TiHf$_{2}$ScC$_{4}$ in R$\bar{3}$m, no. 166, (01$\bar{1}$8) surface, slab: large by learned potential, on a structure that it relaxed and DFT didn't -> MLIP adsorption energy of H (MLIP-relaxed structure, no DFT relaxation) -1.37 eV
ZnRu in P4/nmm, no. 129, (001) surface by learned potential, on a structure that it relaxed and DFT didn't -> MLIP adsorption energy of H (MLIP-relaxed structure, no DFT relaxation) 0.12 eV, E$_{ads}$ of CO (MLIP energy and geometry, no DFT relaxation) -0.23 eV, MLIP-predicted ΔE_H* − ΔE_CO* on a structure relaxed with the MLIP only 0.35 eV
Pt$_{4}$HgTe$_{3}$ in P$\bar{3}$m1, no. 164, (0001) surface by learned potential, on a structure that it relaxed and DFT didn't -> MLIP adsorption energy of H (MLIP-relaxed structure, no DFT relaxation) 0.47 eV
η-carbide Ni$_{3}$Mo$_{3}$C, (111) surface by learned potential, on a structure that it relaxed and DFT didn't -> MLIP adsorption energy of H (MLIP-relaxed structure, no DFT relaxation) -0.77 eV, E$_{ads}$ of OH (MLIP energy and geometry, no DFT relaxation) -1.09 eV, MLIP-predicted ΔE_H* − ΔE_OH* on a structure relaxed with the MLIP only 0.31 eV
TiZr$_{3}$Sb$_{5}$ in P6$_{3}$/mcm, no. 193, (10$\bar{1}$0) surface, slab: large by learned potential, on a structure that it relaxed and DFT didn't -> MLIP adsorption energy of H (MLIP-relaxed structure, no DFT relaxation) 0.16 eV
Nb$_{4}$C$_{2}$N in I4/mmm, no. 139, (100) surface by learned potential, on a structure that it relaxed and DFT didn't -> MLIP adsorption energy of H (MLIP-relaxed structure, no DFT relaxation) -0.71 eV, MLIP adsorption energy of N (MLIP-relaxed structure, no DFT relaxation) -2.82 eV, MLIP-predicted adsorption energy difference (H minus N) at the MLIP-optimized geometry without DFT reoptimization 2.11 eV
Al$_{7}$Ga$_{5}$Mo$_{16}$B$_{16}$ in Cmm2, no. 35, (001) surface, slab: large by learned potential, on a structure that it relaxed and DFT didn't -> MLIP adsorption energy of H (MLIP-relaxed structure, no DFT relaxation) -0.40 eV, MLIP adsorption energy of C (MLIP-relaxed structure, no DFT relaxation) 2.54 eV, MLIP adsorption energy of O (MLIP-relaxed structure, no DFT relaxation) 0.10 eV, E$_{ads}$ of CO (MLIP energy and geometry, no DFT relaxation) -0.26 eV
Nb5Ga3Al18 in Cmmm, (010) surface, slab: large by learned potential, on a structure that it relaxed and DFT didn't -> MLIP adsorption energy of H (MLIP-relaxed structure, no DFT relaxation) 0.18 eV, MLIP adsorption energy of N (MLIP-relaxed structure, no DFT relaxation) -0.92 eV, MLIP-predicted adsorption energy difference (H minus N) at the MLIP-optimized geometry without DFT reoptimization 1.10 eV
GaFeIr$_{2}$ in Fm$\bar{3}$m, no. 225, (110) surface by learned potential, on a structure that it relaxed and DFT didn't -> MLIP adsorption energy of H (MLIP-relaxed structure, no DFT relaxation) -0.70 eV
Zr$_{4}$Ge$_{3}$Si$_{4}$P in Amm2, no. 38, (001) surface, slab: large by learned potential, on a structure that it relaxed and DFT didn't -> MLIP adsorption energy of H (MLIP-relaxed structure, no DFT relaxation) -0.47 eV, MLIP adsorption energy of S (MLIP-relaxed structure, no DFT relaxation) -1.38 eV, MLIP-predicted adsorption energy difference (H minus S) at the MLIP-optimized geometry without DFT reoptimization 0.91 eV
TiNb4S9 in P63/mmc, (0001) surface, slab: large by learned potential, on a structure that it relaxed and DFT didn't -> MLIP adsorption energy of H (MLIP-relaxed structure, no DFT relaxation) -0.27 eV, MLIP adsorption energy of N (MLIP-relaxed structure, no DFT relaxation) -0.23 eV, MLIP-predicted adsorption energy difference (H minus N) at the MLIP-optimized geometry without DFT reoptimization -0.04 eV
Fe$_{8}$LaCa$_{3}$As$_{8}$ in P4/mmm, no. 123, (001) surface, slab: large by learned potential, on a structure that it relaxed and DFT didn't -> MLIP adsorption energy of H (MLIP-relaxed structure, no DFT relaxation) 0.41 eV, E$_{ads}$ of CO (MLIP energy and geometry, no DFT relaxation) -0.40 eV, MLIP-predicted ΔE_H* − ΔE_CO* on a structure relaxed with the MLIP only 0.81 eV